Crystal  System  Functional  Remark  Result
the gas-phase reaction AlH2(Me-amd) → AlH2(CH3) + CH3NCNCH3  Me-amd: N,N'-dimethylacetamidinate  CCSD(T)//PBE0-D3(BJ)  not checked against measurements  enthalpy change for the reaction at 298 K 274.8 kJ mol⁻¹
gas-phase reaction Ta(NtBu)(OiPr)3 → Ta(NtBu)(OH)(OiPr)2 + propene  -  ωB97M-V//PBE0-D3(BJ)  not checked against measurements  ΔH(298 K) of reaction 74.1 kJ mol⁻¹; free energy change ΔG for the reaction at 298 K, 1 bar 14 kJ mol⁻¹; free energy change ΔG for the reaction at 500 K, 1 bar -29 kJ mol⁻¹; free energy change ΔG for the reaction at 700 K, 1 bar -72 kJ mol⁻¹
gas-phase reaction CH3NHCCH → CH3NCCH + H  -  PBE0-D3(BJ)  not checked against measurements  enthalpy change for the reaction at 298 K 329.2 kJ mol⁻¹; reaction entropy ΔS at T = 298 K and p = 1 bar 116 J/(mol K)
gas-phase reaction Co(iPr-dad)2 → Co(iPr-dad) + iPr-dad  iPr-dad: 1,4-diisopropyl-1,4-diazabutadiene  RPBE//PBE0-D3(BJ)  not checked against measurements; a ground state's spin is unsure  enthalpy change for the reaction at 298 K 211.1 kJ mol⁻¹
gas-phase reaction Pt(CH2CHCH2)2 → Pt + CH2CHCH2CH2CHCH2  -  optB88-vdW//PBE0-D3(BJ)  not checked against measurements; spin-orbit coupling is treated only roughly; a ground state's spin is unsure  enthalpy change for the reaction at 298 K 371.3 kJ mol⁻¹
gas-phase abstraction Ru(chd)(CO)3 + H → Ru(cyclo[CH2CHCHCHCHCH])(CO)3 + H2  chd: 1,3-cyclohexadiene  ωB97M-V//ωB97X-D3(BJ)  this method missed its lab check on transition metals' reaction enthalpies  molar reaction enthalpy Δ_rH at T = 298 K -66.1 kJ mol⁻¹; Δ_rG(100 °C, 1 bar) -80.1 kJ mol⁻¹; Δ_rG(200 °C, 1 bar) -84.0 kJ mol⁻¹; Δ_rG(300 °C, 1 bar) -87.9 kJ mol⁻¹; Δ_rG(400 °C, 1 bar) -91.9 kJ mol⁻¹
the gas-phase reaction PH2(NEtMe) → PH3 + MeN=CHMe  -  ωB97M(2)//PBE0-D3(BJ)  not checked against measurements  ΔH(298 K) of reaction 59.6 kJ mol⁻¹
gas-phase reaction Al(CH3)2F → Al(CH3)2 + F  -  rev-vdW-DF2//PBE0-D3(BJ)  not checked against measurements  enthalpy change for the reaction at 298 K 674.9 kJ mol⁻¹
gas-phase reaction HfEt4 + H2S → HfEt3(SH) + C2H6  -  ωB97M-V//PBE0-D3(BJ)  not checked against measurements  ΔH(298 K) of reaction -150.1 kJ mol⁻¹; free energy change ΔG for the reaction at 298 K, 1 bar -150 kJ mol⁻¹; free energy change ΔG for the reaction at 500 K, 1 bar -150 kJ mol⁻¹; free energy change ΔG for the reaction at 700 K, 1 bar -150 kJ mol⁻¹
the gas-phase reaction Al(CH3CH(CH2)CH3)2(CH2CHCH2) → Al(CH3CH(CH2)CH3)(CH2CHCH2)(CH3) + CH3CHCH2  -  rev-vdW-DF2//PBE0-D3(BJ)  not checked against measurements  enthalpy change for the reaction at 298 K 72.6 kJ mol⁻¹
gas-phase reaction Al(MeCp)(CH3)2 → Al(CH3)2 + MeCp  -  ωB97M-V//PBE0-D3(BJ) in PySCF  not checked against measurements  enthalpy change for the reaction at 298 K 339.1 kJ mol⁻¹
the gas-phase abstraction Ru(cymene)(chd) + OH → Ru(cyclo[C(CH(CH3)2)CHCHC(CH2)CHCH])(chd) + H2O  chd: 1,3-cyclohexadiene, cymene: p-cymene  r²SCAN-D4//ωB97X-D3(BJ)  the same calculation in ωB97M-V missed its lab check on transition metals' reaction enthalpies  molar reaction enthalpy Δ_rH at T = 298 K -120.0 kJ mol⁻¹
the gas-phase reaction Al(CH3CH(CH2)CH3)2(CH3O) → Al(CH3CH(CH2)CH3)(CH3CHCH2)(CH3O) + CH3  -  ωB97M-V//PBE0-D3(BJ)  not checked against measurements  enthalpy change for the reaction at 298 K 333.0 kJ mol⁻¹
gas-phase reaction Pt(hfac)2 + H2O → Pt(OH)(hfac) + Hhfac  hfac: hexafluoroacetylacetonato  ωB97M-V//PBE0-D3(BJ)  not checked against measurements  ΔH(298 K) of reaction 214.1 kJ mol⁻¹; free energy change ΔG for the reaction at 298 K, 1 bar 189 kJ mol⁻¹; free energy change ΔG for the reaction at 500 K, 1 bar 171 kJ mol⁻¹; free energy change ΔG for the reaction at 700 K, 1 bar 153 kJ mol⁻¹
gas-phase ligand exchange IrCp(CO)2 + AlH3 → IrH(CO)2 + AlH2Cp  -  PW6B95-D3(BJ)//ωB97X-D3(BJ)  not checked against measurements  molar reaction enthalpy Δ_rH at T = 298 K 104.5 kJ mol⁻¹
gas-phase reaction Hf(CH3)2Cp2 + Si(O)(OSiH3)2 → Hf(OSi(OSiH3)2(cyclo[CHCHCHCHCH]))(CH3)2Cp  second reactant: a molecular model of a silanone, which is an Si=O; surface modeled: silica  ωB97M-V//ωB97X-D3(BJ)  not checked against measurements  molar reaction enthalpy Δ_rH at T = 298 K -234.9 kJ mol⁻¹; Δ_rG(100 °C, 1 bar) -170.4 kJ mol⁻¹; Δ_rG(200 °C, 1 bar) -151.8 kJ mol⁻¹; Δ_rG(300 °C, 1 bar) -133.2 kJ mol⁻¹; Δ_rG(400 °C, 1 bar) -114.7 kJ mol⁻¹
the gas-phase silylation TiF4 + Si2Cl6 → Ti(SiCl3)F3 + SiCl3F  -  PW6B95-D3(BJ)//ωB97X-D3(BJ)  not checked against measurements  molar reaction enthalpy Δ_rH at T = 298 K 48.3 kJ mol⁻¹
the gas-phase reaction WF6 + Si(OCH3)(OSiH3)3 → W(OSi(OSiH3)3)F5 + CH3F  second reactant: a molecular model of a methoxy group; surface modeled: silica  ωB97M-V//ωB97X-D3(BJ)  not checked against measurements  molar reaction enthalpy Δ_rH at T = 298 K -14.5 kJ mol⁻¹; Δ_rG(100 °C, 1 bar) -6.6 kJ mol⁻¹; Δ_rG(200 °C, 1 bar) -4.4 kJ mol⁻¹; Δ_rG(300 °C, 1 bar) -2.1 kJ mol⁻¹; Δ_rG(400 °C, 1 bar) 0.1 kJ mol⁻¹
gas-phase reaction Mo(OEt)4 → MoH(OEt)3 + MeCHO  -  PBE0-D3(BJ)  not checked against measurements  ΔH(298 K) of reaction 125.9 kJ mol⁻¹; reaction entropy ΔS_r (298 K, 1 bar) 191 J/(mol K)
gas-phase reaction In(NEtMe)3 + NH3 → In(NH2)(NEtMe)2 + HNEtMe  -  CCSD(T)//PBE0-D3(BJ)  not checked against measurements  ΔH(298 K) of reaction -0.8 kJ mol⁻¹
abstraction IrH(CO)4(g) + H(g) → Ir(CO)4(g) + H2(g)  -  ωB97M-V//ωB97X-D3(BJ)  this method missed its lab check on transition metals' reaction enthalpies; strong spin-orbit coupling is left out  molar reaction enthalpy Δ_rH at T = 298 K -118.5 kJ mol⁻¹; Δ_rG(100 °C, 1 bar) -124.2 kJ mol⁻¹; Δ_rG(200 °C, 1 bar) -125.7 kJ mol⁻¹; Δ_rG(300 °C, 1 bar) -127.2 kJ mol⁻¹; Δ_rG(400 °C, 1 bar) -128.5 kJ mol⁻¹
gas-phase reaction SiMeCl3 + HF → SiMeFCl2 + HCl  -  ωB97M(2)//PBE0-D3(BJ)  -  ΔH(298 K) of reaction -50.0 kJ mol⁻¹
gas-phase reaction P(CH3)3 → P(CH3)2 + CH3  -  RPBE//PBE0-D3(BJ)  -  enthalpy change for the reaction at 298 K 268.9 kJ mol⁻¹
gas-phase reaction WEt5 → WHEt4 + C2H4  -  r²SCAN-D4//PBE0-D3(BJ)  not checked against measurements  ΔH(298 K) of reaction 94.3 kJ mol⁻¹
the gas-phase reaction TaF4(OiPr) → TaHF4 + Me2CO  -  CCSD(T)//PBE0-D3(BJ)  not checked against measurements  ΔH(298 K) of reaction 226.7 kJ mol⁻¹
the gas-phase reaction MoOF4 + Si(NH2)(OSiH3)3 → MoO(NHSi(OSiH3)3)F3 + HF  second reactant: a molecular model of an amino group on oxide; surface modeled: silicon oxynitride  PBE0-D3(BJ)//ωB97X-D3(BJ)  not checked against measurements; the new group bends back onto the metal, which a surface may not allow  molar reaction enthalpy Δ_rH at T = 298 K 9.9 kJ mol⁻¹
the gas-phase protolysis Ga(C2H5)3 + N2H4 → Ga(NH2NH)(C2H5)2 + C2H6  -  ωB97M-V//ωB97X-D3(BJ)  -  molar reaction enthalpy Δ_rH at T = 298 K -69.4 kJ mol⁻¹; Δ_rG(100 °C, 1 bar) -65.4 kJ mol⁻¹; Δ_rG(200 °C, 1 bar) -64.8 kJ mol⁻¹; Δ_rG(300 °C, 1 bar) -64.2 kJ mol⁻¹; Δ_rG(400 °C, 1 bar) -63.6 kJ mol⁻¹
gas-phase reaction CF2CCHC(CF2)OH → CF2CCHC(CF2)O + H  -  PBE0-D3(BJ)  -  enthalpy change for the reaction at 298 K 328.5 kJ mol⁻¹; reaction entropy ΔS at T = 298 K and p = 1 bar 120 J/(mol K)
gas-phase reaction RuH2(PF3)4 → RuH(PF3)4 + H  -  r²SCAN+rVV10//PBE0-D3(BJ)  not checked against measurements  enthalpy change for the reaction at 298 K 309.2 kJ mol⁻¹
the gas-phase abstraction SiH2Cl2 + Cl → SiHCl2 + HCl  -  PW6B95-D3(BJ)//ωB97X-D3(BJ)  -  molar reaction enthalpy Δ_rH at T = 298 K -53.4 kJ mol⁻¹
homogeneous gas reaction in which CoCl2 oxidatively adds H2 to afford CoH2Cl2  -  r²SCAN-D4//ωB97X-D3(BJ)  the same calculation in ωB97M-V missed its lab check on transition metals' reaction enthalpies; a species has a lower, rearranged form; a species is a high-lying doublet, not what would really form  molar reaction enthalpy Δ_rH at T = 298 K 117.3 kJ mol⁻¹
gas-phase reaction PtO2 → Pt + O2  -  rev-vdW-DF2//PBE0-D3(BJ)  not checked against measurements; spin-orbit coupling is treated only roughly; a ground state's spin is unsure  enthalpy change for the reaction at 298 K 394.0 kJ mol⁻¹